Simulation summary

Crystal, Space group, Functional, Density of states at the Fermi level [per eV per atom]
tetragonal Fe3 Ir1 Pt2, "P4/mmm, No. 123", r²SCAN, 0.52
orthorhombic Cu4 Si1 Sr1, "Cmmm, No. 65", r²SCAN, 0.42
BaMgAg2, R3m, r²SCAN, 0.53
hexagonal In1 La1 Y1, "P63/mmc, No. 194", r²SCAN, 0.94
monoclinic Cr2 Fe1 Ir8, "C2/m, No. 12", r²SCAN, 0.76
tetragonal C1 Cu1 Ni1 Y2, "P4/mmm, No. 123", r²SCAN, 0.59
tetragonal Fr1 Pb1 Sn1, "P4/nmm, No. 129", r²SCAN, 0.23
trigonal Co3 Y4, "P-3, No. 147", r²SCAN, 0.48
C15 UMn2, -, r²SCAN, 1.01
cubic Br1 Cu6 O8 Tl1, "Fm-3m, No. 225", r²SCAN, 0.15
Pt2InGe, Pmmn, r²SCAN, 0.34
monoclinic Cu3 Si1, "C2/m, No. 12", r²SCAN, 0.24
TiW2Ir9, P4/mmm, r²SCAN, 0.38
orthorhombic Ge2 Mn1 Ti8, "Immm, No. 71", r²SCAN, 0.65
hexagonal Ca1 Ga2 Si2 Sr1, "P63/mmc, No. 194", r²SCAN, 0.34
Y4AsS3, Pm-3m, r²SCAN, 0.39